Simulation summary

LAK on r²SCAN geometries predicts that an O atom (bonded to 3 In and 1 Ga at 1.86 to 2.54 Å) in amorphous In-Ga-Zn-O (In:Ga:Zn = 3:2:1) (quenched, defect-free, sample ID 8) (remark: such values missed their lab check; a learned potential made the glass) has a quadrupole coupling C_Q of ¹⁷O of -2.88 MHz.